Computed values

Q: What does PBE0-D3(BJ) give for gaseous Al(N(CH3)2)2(Me-amd) (Me-amd: N,N'-dimethylacetamidinate)?
A: The dipole moment is 4.31 D, the HOMO energy is -5.25 eV, the theoretical HOMO-LUMO gap is 4.81 eV, the zero-point energy is 777.3 kJ/mol and the standard entropy at 298 K is 581 J/(mol K).

Q: What does PBE0-D3(BJ) give for gaseous NCl3?
A: The dipole moment is 0.38 D, the HOMO energy is -8.14 eV, the theoretical HOMO-LUMO gap is 5.02 eV, the zero-point energy is 16.9 kJ/mol, the standard entropy at 298 K is 296 J/(mol K) and the harmonic wavenumber of the strongest infrared band is 687 cm-1.

Q: What does ωB97M-V without VV10//ωB97X-D3(BJ) give for gaseous NiCl2(NH3) (name: amminedichloronickel)?
A: The dipole moment is 5.25 D.

Task: estimate the ωB97M-V without VV10//ωB97X-D3(BJ) result for gaseous MnOCl2 (name: dichlorooxomanganese).
Answer: dipole moment 0.07 D

Q: What does ωB97M-V without VV10//ωB97X-D3(BJ) give for gaseous TiI4 (name: titanium tetraiodide)?
A: The dipole moment is 0.00 D.

Task: estimate the rev-vdW-DF2 result for gaseous In2(C8H18As)2(Et)4 (C8H18As has SMILES CC(C)(C)[As-]C(C)(C)C) (from the crystal with space group P2/c, 2 formula units per primitive cell).
Answer: dipole moment 0.00 D, mean In-C bond length 2.216 Å and mean In-As bond length 2.743 Å

Task: estimate the PBE0-D3(BJ) result for gaseous SiCl2(NH2)2.
Answer: dipole moment 2.32 D, HOMO energy -8.05 eV, theoretical HOMO-LUMO gap 7.60 eV, zero-point energy 149.7 kJ/mol, standard entropy at 298 K 354 J/(mol K) and harmonic wavenumber of the strongest infrared band 558 cm-1

Q: What does ωB97X-D3(BJ) give for gaseous Co(C2H5)I(CO)2(NO) (remark: spin-contaminated)?
A: The dipole moment is 4.24 D.